Calculated properties

| compound | system | functional | remark | result |
|---|---|---|---|---|
| Ge(110) surface with all other sites capped by H | band of the antisymmetric P-H stretch of PH2 bonded to Ge (one mode per cell) at the reacting site after the step PH3(g) → PH2* + H* (at two bonded surface atoms (bare Ge and bare Ge)), 1.4 nm² per periodic cell | rev-vdW-DF2 | not checked against measurements; the product may have lower forms | IR intensity per cell with the field normal to the surface 0.2 km/mol |
| polar orthorhombic (Pca21) HfO2 with Ce on 6.25% of the cation sites | (111) film at 0% biaxial strain, one quasi-random Hf30Ce2O64 cell, uniform polarization reversal with the polar and spacer layers swapping roles | r²SCAN+rVV10 | another path to the same state is lower | volume per cation at the transition state 35.22 Å3; computed bandgap energy (at the transition state) 2.53 eV |
| clean Si(001)-(2×1) surface with a nearby Ge atom in the nearest equivalent top site without a bond to the reaction site | reaction SiH4(g) → SiH3* + H* (dissociative adsorption) at the two atoms of one dimer (bare Si and bare Si), in-plane supercell area 2.36 nm² | transition-state theory on rev-vdW-DF2//r²SCAN+rVV10 | r2SCAN+rVV10 missed its lab check on barriers | log10(rate/s⁻¹) per free site from the gas at 1 Torr, 400 °C 2.6; log10(rate/s⁻¹) per free site from the gas at 1 Torr, 600 °C 2.7; log10(rate/s⁻¹) per free site from the gas at 1 Torr, 800 °C 2.8; log10(rate/s⁻¹) per free site from the gas at 1 Torr, 1000 °C 2.9; base-10 logarithm of the rate constant (s⁻¹) at 400 °C, with the adsorbed state as the initial state 9.7; base-10 logarithm of the rate constant (s⁻¹) at 600 °C, with the adsorbed state as the initial state 10.2 |
| AlMe3 adsorbed on hydroxylated wurtzite ZnO(0001), with 5.6 bridging OH per nm² | not dissociated, surface concentration 0.92E14 cm-2 | ωB97M-V//r²SCAN+rVV10 | not checked against measurements; partly dissociated, with a bond stretched by over 18%; the slab has an unscreened polarization field; counts from the monomer, though the vapour can be largely dimers; at best metastable, as a reacted form is lower in r2SCAN+rVV10; a bond of the surface opens | adsorbate binding energy E_b (more negative = stronger binding) -2.26 eV |